| compound | symmetry | case | method | remark | result |
|---|---|---|---|---|---|
| zircon-type hafnium silicate | - | point defect Fe(Hf), charge -1, spin 5/2, about D2d symmetry, nucleus: O with 1 Si at 1.61 Å, 1 Hf at 2.06 Å and 1 Fe at 2.32 Å, 2.32 Å from the atom with the most spin, mean of 4 alike | DD-PBE0 on HSE06 geometries | - | isotropic ¹⁷O HFCC -6.26 MHz; ¹⁷O anisotropic HFCC A_aniso (A∥ = A_iso + 2A_aniso) -2.60 MHz; ¹⁷O CQ -2.92 MHz; Voronoi atomic spin population ρ 0.059 electrons |
| BPSG (Si₂₈B₆P₄O₇₅ model, Si:B:P = 14:3:2) | - | reaction P=O + H2 → P(H)-OH of one molecule with one P=O bond, at one 1.46 Å bond picked as typical, with the attacked P bonded to 4 O, and the double bond's O to 1 P | PBE0-D3(BJ) on r2SCAN+rVV10 geometries | the same calculation in r2SCAN+rVV10 missed its lab check on reaction energies; the glass is a bond-switching model | reaction energy relative to the gas-phase molecule and the pristine glass (negative = exothermic) 0.50 eV |
| clean InN(0001)-2×2 with In adatoms | - | reaction B(C2H5)3(g) → B(C2H5)2* + C2H5* (dissociative adsorption; B(C2H5)2 goes to the In adatom and C2H5 to the In rest atom) at an adatom and the nearest rest atom (bare In and bare In), 1.30 nm² cell | HSE06-D3(BJ)//r2SCAN+rVV10 | not checked against measurements; its electronic state is in doubt; the path was followed in a higher electronic state; the surface has already gained unpaired spins | reactant adsorption energy (negative if bound) -0.90 eV |
| gaseous AsF2Br | - | name: bromodifluoroarsine | G0W0@ωB97X-D3(BJ)//ωB97X-D3(BJ) | - | ionization energy of occupied level 1, counted from the highest, degenerate levels grouped 11.3 eV; ionization energy of occupied level 2, counted from the highest, degenerate levels grouped 11.5 eV; ionization energy of occupied level 3, counted from the highest, degenerate levels grouped 11.9 eV; ionization energy of occupied level 4, counted from the highest, degenerate levels grouped 14.7 eV; ionization energy of occupied level 5, counted from the highest, degenerate levels grouped 15.2 eV; ionization energy of occupied level 6, counted from the highest, degenerate levels grouped 15.6 eV |
| Rh (rhodium) | No. 225 | cleavage through a sheet of interstitial C in the (111) plane, C areal density 4.0 nm⁻², i.e. 1 per 4 in-plane primitive cells, uncharged cell, interlayer spacing 2.19 Å at the cut | RPBE on rescaled r2SCAN geometries | not checked against measurements; may be of another magnetic state | segregation energy per C atom from the bulk to the relaxed fracture surface (negative for an embrittler) -0.63 eV; relaxed (W_sep − W_sep,pure)/W_sep,pure -10.7 %; ideal work of separation to form two relaxed surfaces 3.26 J m-2 |
| am-SiO₂ with a surface OH concentration of 4.1 per nm² | - | O atom (in a molecule with no bond to the surface; bonded to H and C; accepting 2 H bonds from O, donating an H bond to O) of intact adsorbed tBuOH, surface coverage 0.69 nm⁻² | PBEsol ΔSCF on r2SCAN+rVV10 geometries | its lab check passed, but had no case like this; one small patch, and a learned potential made the glass; the surface is metastable, as it has a lower form | EB(O 1s) (adsorbate-free surface E_vac = 0, calibrated to one experimental line) 538.74 eV; O 1s relative binding energy (substrate line set to zero) 0.58 eV |
| In-Ga-Zn oxide (amorphous, 4:1:1 metal atomic ratio) | - | O atom (bonded to 2 In, 1 Ga and 1 Zn; 3.04 Å from the defect) at an O vacancy with one H 3.6 Å away (charge -1; as H on metal; the missing O was bonded to 2 In, 1 Ga and 1 Zn; the metals nearest to the vacant site are Zn at 1.8 Å, In at 1.8 Å, Zn at 2.5 Å, In at 2.7 Å and In at 3.5 Å) | LAK on r2SCAN geometries | such values missed their lab check; a learned potential made the glass; it may ionize in a larger cell; metals trap two of the electrons, and in HSE06 such forms are almost never as stable as charge +1 | oxygen-17 quadrupolar coupling C_Q 2.10 MHz |
| free-standing (001) slab of monoclinic (P21/c) ZrO₂ with 6 cation layers | - | dopants in the second cation layer: 1 Ba for Zr and 1 O vacancy in a bare 2×1 cell of 54 Å² | r2SCAN+rVV10 | this method missed its lab check; includes a lasting rearrangement of the host; the doped film is only metastable with the dopants in the middle | ΔE_seg(Ba) relative to the central layer, negative favors segregation -0.759 eV per Ba |